We ran DD-PBE0 on HSE06 geometries on Os substituting for Sn (Os_Sn) in rutile tin(IV) oxide in P42/mnm (charge +1, spin 3/2, about D2h symmetry, nucleus: Sn with 6 O at 2.05 to 2.12 Å, 3.72 Å from the atom with the most spin, mean of 4 alike) (remark: the isotropic part lacks core polarization) and found that its isotropic ¹¹⁹Sn hyperfine coupling constant A_iso is -15.1 MHz and its ¹¹⁹Sn dipolar hyperfine coupling T (A∥ = a_iso + 2T) is -1.69 MHz.
When Sn on Hf's site next to Y on Hf's site in monoclinic HfO2 in P21/c (charge +1, spin 1, about C1 symmetry, nucleus: Sn with 6 O at 2.00 to 2.13 Å, part of the defect, 4.52 Å from the atom with the most spin) is calculated with DD-PBE0 on HSE06 geometries (remark: the isotropic part lacks core polarization), the isotropic ¹¹⁹Sn hyperfine coupling constant A_iso is 49.2 MHz and the ¹¹⁹Sn dipolar hyperfine coupling T (A∥ = a_iso + 2T) is 2.82 MHz.
We ran HSE06 on the Sn-Sn pair (Sn_Si–Sn_Si) in alpha-quartz silicon(IV) oxide in P3221 (charge -1, spin 1/2, about C1 symmetry, nucleus: Sn with 4 O at 1.93 to 1.97 Å, part of the defect, 1.97 Å from the atom with the most spin) (remark: a lower, rearranged state exists; the isotropic part lacks core polarization) and found that its isotropic ¹¹⁹Sn hyperfine coupling constant A_iso is -2219 MHz and its ¹¹⁹Sn dipolar hyperfine coupling T (A∥ = a_iso + 2T) is -64.1 MHz.
When the Sn-H pair (Sn_Ga–H_i) in cubic gallium monoarsenide (charge +1, spin 1/2, about C3v symmetry, nucleus: Sn with 4 As at 2.60 to 2.95 Å, part of the defect and with the most spin) is calculated with DD-PBE0 on HSE06 geometries (remark: this charge is never the stable one; the isotropic part lacks core polarization), the isotropic ¹¹⁹Sn hyperfine coupling constant A_iso is -3633 MHz and the ¹¹⁹Sn dipolar hyperfine coupling T (A∥ = a_iso + 2T) is -256 MHz.
We ran HSE06 on the Sn-Zn pair (Sn_In–Zn_In) in bixbyite diindium trioxide in Ia-3 (charge +1, spin 1/2, on the In site with 6 O at a mean 2.19 Å and the In site with 6 O at a mean 2.19 Å, about C1 symmetry, nucleus: Sn with 6 O at 2.06 to 2.14 Å, part of the defect, 5.67 Å from the atom with the most spin) (remark: a lower, rearranged state exists; the isotropic part lacks core polarization) and found that its isotropic ¹¹⁹Sn hyperfine coupling constant A_iso is 1.61 MHz and its ¹¹⁹Sn dipolar hyperfine coupling T (A∥ = a_iso + 2T) is -0.15 MHz.